Simulation summary

When a pair made of magnesium incorporated on the silicon sublattice and a carbon monovacancy in 4H-SiC (4H polytype, charge state -2, point group Cs) is calculated with RPBE at r2SCAN's lattice, the mean separation of the defect's magnesium atom from 3 neighbouring carbon atoms is 2.120 angstrom.